DFT-PBE gives trigonal ordered In$_{0.5}$Ga$_{0.5}$Sb (space group P3m1) (uniaxial strain ∥ [1$\bar{1}$00]: -3%) a cell volume per atom of 32.8 Å³/atom.

PBE+U gives quadruple perovskite NaMn$_7$O$_{12}$ (space group Im$\bar{3}$) a cell volume per atom of 10.3 Å³/atom.

DFT-PBE gives cubic C1 Si7 (space group P$\bar{4}$3m) (uniaxial strain ∥ [001]: +1%) a cell volume per atom of 17.7 Å³/atom.

DFT (r2SCAN) predicts that cubic Ge1 Ta1 (space group F$\bar{4}$3m) has a cell volume per atom of 24.6 Å³/atom.

SevenNet-l3i5 (machine-learned potential) gives tetragonal In1 S2 Si2 V1 (space group P4mm) (remark: doubtful: it relaxed to a cell whose proportions differ from the given one's by over 8%) a cell volume per atom of 16.5 Å³/atom.

PET-MAD-S 1.6 (machine-learned potential) gives NbWC2 (space group R-3m) a cell volume per atom of 10.8 Å³/atom.

optB88-vdW gives rhombohedral Pb1 S1 Se1 Sn1 (space group R3m) a cell volume per atom of 28.7 Å³/atom.

PBE+D3(BJ) predicts that orthorhombic Se8 Ta1 Ti1 W2 (space group Pmm2) has a cell volume per atom of 20.5 Å³/atom.

PET-OMAD-S+D3(BJ) (machine-learned potential) predicts that monoclinic As2 Br2 Sc1 V1 (space group Pm) (uniaxial strain ∥ [010]: +1.5%) has a cell volume per atom of 21.0 Å³/atom.

DFT (r2SCAN) predicts that cubic Fe1 Sb3 (space group Im$\bar{3}$) has a cell volume per atom of 24.1 Å³/atom.

DFT-PBEsol predicts that monoclinic C2 Hf3 N1 (space group C2/m) (+1.5% (010) biaxial strain) has a cell volume per atom of 12.2 Å³/atom.

PET-OMat-S (machine-learned potential) gives monoclinic Au2 S3 Si1 (space group Cc) a cell volume per atom of 27.5 Å³/atom.